Computed values

PBEsol gives anduoite (ruthenium diarsenide) (at a pressure of 4 GPa) a longest center-to-vertex distance in the As coordination polyhedron of 2.476 Å and a dilatation ΔV/V of -2.232 %.